Computed values

When CdSnSi2O7 [C2] is calculated with GGA-PBE, the lowest ω_opt(Γ) (< 0 if imaginary) is 44.56 cm-1.

We ran PW91 on NiSi2 [Fm-3m] (at 6 GPa) and found that its mean density of states in a window of roughly ±0.2 eV centred on E_F is 0.293 states/eV per atom and its average Fermi velocity is 6.674 10⁵ m/s.

We ran rSCAN on a sheet of ZrSn3S8 (-2.4% biaxial strain in its plane) and found that its theoretical band gap is 1.07 eV.

When Ba2SrTi3O9 [P4/mmm] (-4.5% uniaxial strain along [100]) is calculated with GGA-PBEsol, the atomic volume is 12.0 Å³ per atom.

When MnFePtPd [Cmmm] ((001) in-plane biaxial strain of +2%) is calculated with GGA-PBEsol, the net spin moment is 1.82 μ_B/atom.

When Pt₃NiSi₄ [Pm] ((001) in-plane biaxial strain of -1%) is calculated with revPBE, the mean density of states in a window of roughly ±0.2 eV centred on E_F is 0.277 states/eV per atom.

We ran GGA-PBEsol on Ga2AlAsSb2 [P3m1] (+1% biaxial strain in the (0001) plane) (remark: without LO-TO splitting) and found that its ω_max(Γ) is 349 cm-1.

When Ag₂ZnSnS₄ [I4̄2m] ([110]–[001] shear strain: +3.6%) is calculated with SevenNet-l3i5+D3(BJ) (machine-learned potential) (remark: without LO-TO splitting), the ω_max(Γ) is 324 cm-1.

In experiments on unstrained GaP0.5As0.5 (alloy, F-43m), the band gap is 2.05 eV. We ran GGA-PBE on CuPt-ordered Ga2PAs [R3m] (+0.75% biaxial strain in the (0001) plane) and found that its theoretical band gap is 0.65 eV.

When Pt₇Cu₃ [C2] is calculated with GGA-PBE, the atomic volume is 14.8 Å³ per atom.

When Al2PAs [P3m1] (+2.4% shear strain between [0001] and [1-100]) is calculated with r²SCAN (remark: doubtful), the effective mass of electrons is 0.36 m0.

As measured, HgTe (cubic, F-43m) has a density of 8.09 g/cm³. When HgTe [P6₃/mmc] is calculated with GGA-PBEsol, the ρ is 8.141 g/cm³, the average distance from each atom to its closest neighbor is 2.809 angstrom, the cell length a is 4.865 angstrom, the length of lattice vector c is 6.532 angstrom and the minimum pair distance r_min around Hg sites is 2.809 angstrom.

When Fe13Mn3 [P4/mmm] is calculated with r²SCAN (remark: doubtful: the cell isn't fully relaxed), the mean density of states in a window of roughly ±0.4 eV centred on E_F is 0.862 states/eV per atom, the spin polarisation near the Fermi level is -51.80 % and the largest single-site spin moment (m_max) is 3.468 μB.

When Mg₂Al₂O₅ [P1̄] is calculated with RPBE+D3 (remark: doubtful: it includes the strain energy of another functional's geometry), the ΔH_f is -2.69 eV per atom.

When Ag₂Cu₇Sn₃ [P3m1] is calculated with GGA-PBEsol, the atomic volume is 15.0 Å³ per atom.

We ran RPBE on GaAlN₂ [P3m1] and found that its atomic volume is 11.4 Å³ per atom.

When AuAlSSe [Pmm2] is calculated with DFT-LDA (remark: doubtful: it includes the strain energy of another functional's geometry), the ΔH_f is -0.35 eV per atom.

When Ga2Al2SbPAs2 [Aem2] (-4.5% biaxial strain in the (010) plane) is calculated with GFN1-xTB (tight binding), the energy relative to the unstrained structure is 34.38 meV atom⁻¹ and the mean in-plane stress (negative in compression) is -5.206 GPa.

When WMoB2 [I-4m2] is calculated with GGA-PBEsol, the atomic volume is 10.2 Å³ per atom.

We ran PET-OMAD-S (machine-learned potential) on NiAs-type MoN [P63/mmc] (-3% uniaxial strain along [1-100]) (remark: without LO-TO splitting) and found that its ω_max(Γ) is 646 cm-1.

When Ge3Si3N8 [P-6] is calculated with MACE-MPA-0 (machine-learned potential), the atomic volume is 11.6 Å³ per atom.

When AlBiFe2O6 [R3] (at 3 GPa) is calculated with GGA-PBE, the net spin moment is 0.00 μ_B/atom.

We ran PBE+U on Gd3Ag2P4 [Pnnm] and found that its largest single-site spin moment (m_max) is 6.880 μB.

When an isolated sheet of WMoS₃Se (+0.8% in-plane uniaxial strain perpendicular to the shortest lattice vector) is calculated with PBE0@PBE, the theoretical band gap is 2.82 eV.